Calculated properties

r²SCAN+rVV10 run on a-SiO2 with a surface OH coverage of 4.1 per nm², inhibitor layer of benzotriazole (bound by benzotriazole + OH* → C6H4N3* + H2O), 1.45 nm² cell (remark: this method missed its lab check on layers' densities and losses; one patch of a glass that a learned potential made; the full layer is unfavourable at 200 °C and 100 Pa; the slab has a lower form) finished: ΔE_rxn per added molecule, 1.4 → 2.1 nm⁻² = 0.56 eV, ΔE_rxn per added molecule, 2.1 → 2.8 nm⁻² = 0.78 eV
r²SCAN-D4//ωB97X-D3(BJ) run on dissociation of an isolated SeOBr molecule into SeBr and O⁻ upon capture of a free electron (remark: not checked against measurements) finished: thermodynamic threshold energy at 0 K = 2.63 eV
DFT (LDA) run on Pbcn-HfO2 containing 6.25 at.% Ta (cation basis) and 3.12 at.% N (anion basis), stress-free, one quasi-random Hf30Ta2O62N2 cell (remark: not checked against measurements) finished: energy relative to the polar orthorhombic Pca2_1 phase = 114.2 meV per formula unit
ωB97M-V//ωB97X-D3(BJ) run on the gas-phase dissociation GeF(NH2)⁺ → Ge(NH2) + F⁺ (remark: not checked against measurements) finished: ΔE of dissociation at 0 K = 13.32 eV
DFT (r2SCAN) run on layered hexagonal Al0.67Sc0.33N alloyed with In (2.08% of the cation sublattice), flat layers imposed, stress-free, one quasi-random Al31Sc16InN48 cell (remark: not checked against measurements) finished: energy relative to the wurtzite-type (B4) structure = 89.2 meV per formula unit
HISS run on O interstitial defect in amorphous InGaZnO4, at a site where it rests at charge 0 as a peroxide ion, with O bonded to Ga at 1.85 Å, In at 2.28 Å, In at 2.29 Å, and O bonded to Zn at 1.96 Å, In at 2.22 Å (remark: a learned potential made the glass; not checked against measurements, and a related check on crystals missed; a single hole may be bound too weakly; one site in one model) finished: correlation energy U = -1.07 eV
HISS run on ordered Hf0.5Zr0.5O2 (Pc), Ga_{Hf} center, net spin 2 μB at charge +1 and 1 μB at charge 0, in a metastable form at charge 0 (remark: the same atoms are lower as another defect; the host itself traps this carrier about as well; this method missed its lab check) finished: (+1/0) donor level above the valence band = 1.22 eV, donor ionization energy (+1/0) = 5.27 eV
HSE06//r²SCAN+rVV10 run on pristine monoclinic ZrO2(-111) slab after adding 10.5 HF per nm² as adsorbate, removal of one surface atom as H2O(g), 1.33 nm² cell (remark: not checked against measurements; a rebuilt layer, which a real surface needn't reach; an upper bound) finished: removal energy at the easiest site found, with any ligands taken from the surface = 0.80 eV
RPBE ΔSCF on r²SCAN+rVV10 geometries run on bare Mo(110), Cl atom (bonded to 3 Mo of the surface) of the adsorbed product of the step TaCl5 → TaCl4* + Cl*, coverage 0.89 per nm² (remark: not checked against measurements; the product may have lower forms) finished: Cl 2p3/2 CLS w.r.t. site-averaged Ta-bound Cl in TaCl5(g) (adsorbate-free surface WF added) = -2.08 eV
rev-vdW-DF2//r²SCAN+rVV10 run on bare W(110) surface, reaction Ru(EtCp)2 → C14H17Ru* + H* (by C-H scission; Ru(EtCp)2 = bis(ethylcyclopentadienyl)ruthenium), 1.13 nm² cell (remark: r2SCAN+rVV10 missed its lab check on barriers; crowded by its periodic images; the adsorbed molecule has a nearly broken bond) finished: activation barrier from the adsorbed state = 0.36 eV
LAK run on Ni3Sn (Pmmn), with the a axis shorter than b (remark: not checked against measurements) finished: ballistic-limit conductance per cross-sectional area, current crossing the (111) plane = 0.743 ×10¹⁵ S/m², average Sharvin conductance per unit area over all plane orientations = 0.732 ×10¹⁵ S/m²
rev-vdW-DF2 run on overlayer of I atoms on C49-TiSi2(021) (Si termination, a < c < b), 1.36 nm² cell finished: Φ at 2.9 adsorbates per nm² = 4.38 eV, mean net charge per adsorbate from Bader analysis, coverage 2.9 per nm² = -0.43 e, Φ at 3.7 adsorbates per nm² = 4.66 eV, mean net charge per adsorbate from Bader analysis, coverage 3.7 per nm² = -0.42 e, Φ at 5.9 adsorbates per nm² = 4.89 eV, mean net charge per adsorbate from Bader analysis, coverage 5.9 per nm² = -0.40 e
PBE0-D3(BJ) on r²SCAN+rVV10 geometries run on amorphous Si28B24N54C8H10 cell representing SiBCN with 8 at.% H, reaction B-N + NH3 → B-NH2 + H-N of one molecule with one B-N bond, at one 1.45 Å bond picked as typical, with the attacked B bonded to 2 N and 1 C, and the leaving N to 1 B and 2 Si at angles of 104° and 116° to the bond (remark: barely checked against measurements; the glass is a bond-switching model; this glass's gap and easiest reactions may be those of defects; probably about 0.2 eV too low, to judge by coupled cluster on molecules; the attacked bond doesn't fully break) finished: reaction barrier measured from the free molecule and the empty glass = 2.17 eV
PBEsol on HSE06 geometries run on alpha-Al2O3 (R-3c), Ga on Al's site, charge -1, spin 1/2, about C3 symmetry, nucleus: Al with 6 O at 1.81 to 1.99 Å, 3.67 Å from the atom with the most spin, mean of 3 alike (remark: this charge is never the stable one) finished: ²⁷Al C_Q = -3.73 MHz, spin-up minus spin-down electron count in the atom's Voronoi cell = 0.003 electrons
rev-vdW-DF2 run on Mo((CH3)3CN) adsorbed on Si-terminated tetragonal MoSi2(112) finished: closest Mo(ads)–Si(surf) contact = 2.51 Å, minimum Mo(ads)-Mo(surf) bond distance = 3.15 Å, closest N(ads)–Si(surf) contact = 1.76 Å, r_max(C–C), adsorbate-internal bonds = 1.54 Å, Mo–N bond length in the adsorbate = 1.99 Å, C–N bond length in the adsorbate = 1.47 Å
r²SCAN+rVV10 run on wurtzite Ga0.75Sc0.25N with Lu on 12.5% of the cation sites, stress-free, one quasi-random Ga30Sc12Lu6N48 cell, lowest unconstrained path found for polarization reversal in 48 formula units finished: transition-state volume per cation = 25.27 Å3, c/a ratio in the transition-state geometry = 1.507, calculated energy band gap (at the transition state) = 2.26 eV
r²SCAN+rVV10 run on wurtzite AlN doped with 33.3% Y on the cation sites, stress-free, one quasi-random Al32Y16N48 cell finished: mass density = 4.084 g/cc, ω_eff,⊥ of the polar phonons (⊥ c) = 541 1/cm, effective polar phonon frequency for E ∥ c = 440 1/cm
harmonic transition-state theory on r²SCAN+rVV10//rev-vdW-DF2 run on the reaction Ru(cod)(CO)3* → Ru(CO)3* + cod* on Ru(0001), cod: 1,5-cyclooctadiene (remark: the same calculation in rev-vdW-DF2 missed its lab check on barriers; a ligand is bound by another atom than usual) finished: log10(k_1/s⁻¹), forward step, T = 200 °C = -7.9, log10(k_1/s⁻¹), forward step, T = 300 °C = -4.0, log10(k_1/s⁻¹), forward step, T = 400 °C = -1.1
ωB97M-V//ωB97X-D3(BJ) run on gas-phase dissociative electron attachment e⁻ + Cu(OH)(Me-amd) → Cu(Me-amd) + OH⁻, Me-amd: N,N'-dimethylacetamidinato (remark: not checked against measurements) finished: thermodynamic threshold energy at 0 K = 1.46 eV
r²SCAN+rVV10 run on CH2-bridged OSG (SiCOH) with CH2 at 25% of the bridging sites (modeled as Si32C16O48H32), one NO molecule, at one cell's lowest site, centred 2.94 Å from the nearest atom of the undisturbed glass, closest contact N to H 2.64 Å (remark: not checked against measurements; the glass is a bond-switching model; the search can miss sites where the gas takes an electron or reacts) finished: energy of solution from the gas phase (negative if energetically favourable) = -0.35 eV, change in zero-point energy on dissolution = 0.02 eV
rev-vdW-DF2 run on atomic O adlayer on Pt(111), 1.29 nm² cell (remark: the surface itself rearranges; at best metastable in rev-vdW-DF2) finished: Φ at 11.7 adsorbates per nm² = 6.69 eV, mean net charge per adsorbate from Bader analysis, coverage 11.7 per nm² = -0.66 e
r²SCAN ΔSCF run on ZnO, Mg_{Zn}–V_{Zn} complex, charge -2, atom: Mg with 4 O at 1.88 to 2.00 Å, part of the defect (remark: such values missed their lab check, which had only other elements; the frozen core may make Mg's shifts 10 to 20% too large) finished: Mg 2p core-level binding energy shift relative to substitutional Mg on the Zn site in charge state 0 = -1.01 eV, initial-state contribution to the Mg 2p core-level shift relative to substitutional Mg on the Zn site in charge state 0 = -1.00 eV, final-state screening term in ΔE_B(Mg 2p) relative to Mg_Zn(q = 0) = -0.01 eV
HISS run on sinoite (Si2N2O), Al_{Si} center, net spin 2 μB at charge +1 and 1 μB at charge 0 (remark: from an extrapolated curve; such values missed their lab check) finished: E_rel (q = +1, from the q = 0 geometry) = 1.06 eV, Huang–Rhys factor in charge state +1, starting from the geometry of charge state 0 = 14
DFT (r2SCAN) run on amorphous oxide with a metal composition of In:Ga:Zn = 2:1:3, Ga atom (bonded to 5 O at 1.88 to 2.01 Å), defect-free, quenched sample 1 (remark: such values missed their lab check; a learned potential made the glass) finished: nuclear quadrupole coupling constant C_Q of ⁷¹Ga = 22.0 MHz, EFG tensor asymmetry = 0.17
BEEF-vdW on rev-vdW-DF2 geometries run on pristine Co(0001), ordered monolayer of the sulfonic acid C8H18O3S (R-SO3H → RSO3* + ½ H2, R = octyl), 3.17 molecules per nm², 1 per cell (remark: not checked against measurements; uncertain by about 0.2 μB) finished: adsorption-induced change in the spin magnetic moment of the ferromagnetic slab = 0.1 μB per molecule
hybrid DFT (HSE06) run on GaN, Co_{Ga} center, net spin 5 μB at charge +1 and 4 μB at charge 0 finished: configuration-coordinate difference ΔQ between the q = +1 and q = 0 equilibrium geometries = 0.89 amu^½ Å, peak atomic displacement for the +1/0 charge-state pair = 0.05 Å
DFT (LDA) run on wurtzite GaN with Sc on 29.2% of the cation sites, stress-free, one quasi-random Ga34Sc14N48 cell, single domain (remark: the same calculation in r2SCAN+rVV10 missed its lab check) finished: d33 piezoelectric coefficient = 10.8 pm/V, d31 piezoelectric coefficient = -4.4 pm/V, d15 piezoelectric coefficient = -3.7 pm/V, effective d33,f of a film clamped by its substrate, along c = 6.40 pm/V
PBE0-D3(BJ) run on the gas-phase reaction Li(OtBu) → Li(OH) + Me2C=CH2 (remark: not checked against measurements) finished: 298 K reaction enthalpy = 71.3 kJ mol⁻¹, ΔS of reaction at T = 298 K and p = 1 bar = 164 J/(mol K)
DFT (r2SCAN) run on Rh (Fm-3m), under a constant hydrostatic pressure of 4 GPa finished: unit-cell parameter a = 3.783 Å [observed: Rh (Fm-3m) at ambient pressure: a = 3.804 Å (polycrystal, 298 K, X-ray diffraction)]
rev-vdW-DF2 run on bond cleavage in Mo(NH)Cl4* yielding MoNCl4* and H* on the Mo/N-terminated (001) facet of β-phase Mo2N (remark: this method puts whole depositions too far uphill) finished: reaction energy with each species adsorbed separately = 0.32 eV
PBEsol on r²SCAN+rVV10 geometries run on rock-salt MgO, (001) film at +1% biaxial strain, space group I4/mmm, pseudocubic axes a ≤ b (remark: not checked against measurements) finished: site-averaged aa component of the Mg Born effective charge tensor = 1.97 e, mean Born charge of magnesium in the b direction = 1.97 e, average Born effective charge of Mg along the c axis = 1.96 e, site-averaged aa component of the O Born effective charge tensor = -1.97 e, mean Born charge of oxygen in the b direction = -1.97 e, average Born effective charge of O along the c axis = -1.96 e
transition-state theory on optB88-vdW//r²SCAN+rVV10 run on a-Ta2O5 with a surface OH coverage of 4.7 per nm², reaction O-H* + MoO2Cl2 → O-MoOCl2(OH)* at a full inhibitor layer of trimethoxy(propyl)silane (bound by Si(nPr)(OMe)3 + H* → SiC5H13O2* + CH4O; 1.6 per nm²), 1.27 nm² cell, gas at 10 Pa (remark: not checked against measurements; one patch of a glass that a learned potential made; the slab has a lower form; with estimated vibrations) finished: log10[k(400 °C)/s⁻¹] for the adsorbed precursor state reacting = 3.0